TmOsB2 in Pnma was studied in r2SCAN, where its ⟨q_Bader⟩(Tm) equals 1.63 e, its ⟨q_Bader⟩(Os) equals -0.56 e and its ⟨q_Bader⟩(B) equals -0.54 e.
Within r2SCAN, Ni3AuN in Pm-3m is found to have a ⟨q_Bader⟩(Ni) of 0.58 e, a ⟨q_Bader⟩(Au) of -0.52 e and a ⟨q_Bader⟩(N) of -1.21 e.
Within r2SCAN, Zr2CuAl2 in C2/m is found to have a ⟨q_Bader⟩(Zr) of 1.25 e, a ⟨q_Bader⟩(Cu) of -2.16 e and a ⟨q_Bader⟩(Al) of -0.18 e.
Within r2SCAN, Mn4InSnC2 in P-6m2 is found to have a ⟨q_Bader⟩(Mn) of 0.85 e, a ⟨q_Bader⟩(In) of -0.22 e, a ⟨q_Bader⟩(Sn) of -0.34 e and a ⟨q_Bader⟩(C) of -1.43 e.
Within r2SCAN, La2Pt3InSn4 in P-4m2 is found to have a ⟨q_Bader⟩(La) of 1.59 e, a ⟨q_Bader⟩(Pt) of -1.44 e, a ⟨q_Bader⟩(In) of 0.15 e and a ⟨q_Bader⟩(Sn) of 0.25 e.
Within r2SCAN, BaCu2Sn2 in C2/m is found to have a ⟨q_Bader⟩(Ba) of 1.27 e, a ⟨q_Bader⟩(Cu) of -0.37 e and a ⟨q_Bader⟩(Sn) of -0.27 e.
Within r2SCAN+rVV10, CH3O3PSn in P2_1/c is found to have a ⟨q_Bader⟩(Sn) of 1.49 e, a ⟨q_Bader⟩(H) of 0.06 e, a ⟨q_Bader⟩(C) of -0.77 e, a ⟨q_Bader⟩(P) of 3.68 e and a ⟨q_Bader⟩(O) of -1.53 e.
Within r2SCAN, Cu2AsSe2S in Cmc21 is found to have a ⟨q_Bader⟩(Cu) of 0.50 e, a ⟨q_Bader⟩(As) of 0.65 e, a ⟨q_Bader⟩(Se) of -0.49 e and a ⟨q_Bader⟩(S) of -0.69 e.
Ca3NF3 in Pm-3m was studied in r2SCAN, where its ⟨q_Bader⟩(Ca) equals 1.54 e, its ⟨q_Bader⟩(N) equals -2.03 e and its ⟨q_Bader⟩(F) equals -0.86 e.
Within r2SCAN, La8NiIr3Au4 in R-3m is found to have a ⟨q_Bader⟩(La) of 1.45 e, a ⟨q_Bader⟩(Ni) of -1.36 e, a ⟨q_Bader⟩(Ir) of -1.82 e and a ⟨q_Bader⟩(Au) of -1.20 e.
Within r2SCAN, CaSc2In9 in P4/mmm is found to have a ⟨q_Bader⟩(Ca) of 1.27 e, a ⟨q_Bader⟩(Sc) of 1.38 e and a ⟨q_Bader⟩(In) of -0.45 e.
Within r2SCAN, Sc8GaS4 in I4/m is found to have a ⟨q_Bader⟩(Sc) of 1.17 e, a ⟨q_Bader⟩(Ga) of -2.17 e and a ⟨q_Bader⟩(S) of -1.79 e.
Mg7Pt2Au2 in Imm2 was studied in r2SCAN, where its ⟨q_Bader⟩(Mg) equals 1.55 e, its ⟨q_Bader⟩(Pt) equals -3.29 e and its ⟨q_Bader⟩(Au) equals -2.15 e.
Within r2SCAN+rVV10, C11H10O4 in P-1 is found to have a ⟨q_Bader⟩(C) of 0.31 e, a ⟨q_Bader⟩(H) of 0.13 e and a ⟨q_Bader⟩(O) of -1.18 e.
Within r2SCAN, TaNbFe2 in P4/mmm is found to have a ⟨q_Bader⟩(Ta) of 0.81 e, a ⟨q_Bader⟩(Nb) of 0.81 e and a ⟨q_Bader⟩(Fe) of -0.81 e.
Within r2SCAN, YScNiRu in P4mm is found to have a ⟨q_Bader⟩(Y) of 1.48 e, a ⟨q_Bader⟩(Sc) of 1.49 e, a ⟨q_Bader⟩(Ni) of -1.32 e and a ⟨q_Bader⟩(Ru) of -1.65 e.